formula & space group & case & theory & distance from the Ti atom to its nearest neighbour, Se (charge +3) [Å] & distance from the Ti atom to its nearest neighbour, Se (charge +2) [Å] & distance from the Ti atom to its nearest neighbour, Se (charge 0) [Å] & distance from the Ti atom to its nearest neighbour, Se (charge -1) [Å] & distance from the Ti atom to its nearest neighbour, Se (charge -3) [Å] \\
\hline
cristobalite-like germanium diselenide & I$\bar{4}$2d & Ti interstitial & hybrid DFT (HSE06) & 2.55 & 2.58 & 2.57 & 2.47 & 2.46 \\